First-principles data

When CoNi2Zn (space group P4/mmm) is calculated with LDA, the magnetocrystalline anisotropy per volume (positive for an easy axis) is -0.136 MJ/m³, the orbital moment of the most magnetic element is 0.079 μB and the Poisson's ratio (Hill average) is 0.350.
We ran LDA on Fe2Pd3Ni3 (space group Pmmm) and found that its magnetocrystalline anisotropy per volume (positive for an easy axis) is 0.335 MJ/m³, its orbital moment of the most magnetic element is 0.063 μB, its Poisson's ratio (Hill average) is 0.314, its longitudinal speed of sound in a polycrystal is 5.866 km/s, its transverse speed of sound in a polycrystal is 3.053 km/s and its elastic Debye temperature is 444.5 K.
We ran LDA on MnCo2Ni (space group I-4m2) and found that its magnetocrystalline anisotropy per volume (positive for an easy axis) is -0.105 MJ/m³, its orbital moment of the most magnetic element is 0.026 μB, its Poisson's ratio (Hill average) is 0.266, its longitudinal speed of sound in a polycrystal is 6.925 km/s, its transverse speed of sound in a polycrystal is 3.909 km/s and its elastic Debye temperature is 602.4 K.
When MnAgGa2 (space group P4/mmm) is calculated with PBEsol, the magnetocrystalline anisotropy per volume (positive for an easy axis) is 0.731 MJ/m³, the orbital moment of the most magnetic element is 0.013 μB and the Poisson's ratio (Hill average) is 0.391.